Compound, System, Theory, Remark, "ΔE_rxn per molecule (vs uncoated surface + gas, negative if favourable) [eV]"
pristine Ni(111), "ordered monolayer of the thiol C11H22S (R-SH → RS* + ½ H2, R = undec-10-enyl), 1-molecule cell, 4.81 molecules/nm²", optB88-vdW on rev-vdW-DF2 geometries, not checked against measurements, -2.75
bare Al(111), "ordered monolayer of the thiol C11H25NS (R-SH → RS* + ½ H2, R = 11-aminoundecyl), 3.63 molecules per nm², 1 per cell", optB88-vdW on rev-vdW-DF2 geometries, not checked against measurements; a thicker slab binds a little more weakly, -2.61
bare rutile SnO2(110), "ordered monolayer of the phosphonic acid C11H25O3P (R-PO(OH)2 → RPO3H* + H*, R = undecyl, H* on a surface anion), 1-molecule cell, 2.33 molecules/nm²", BEEF-vdW on rev-vdW-DF2 geometries, "not checked against measurements; sensitive to the slab's thickness; protons moved, so the layer isn't quite the equation's product", -3.76
"bare tetragonal SrTiO3(001), TiO2-ended", "ordered monolayer of the phosphonic acid C4H11O3P (R-PO(OH)2 → RPO3H* + H*, R = butyl, H* on a surface anion), 2-molecule cell, 2.2 molecules/nm²", optB88-vdW on rev-vdW-DF2 geometries, not checked against measurements, -3.60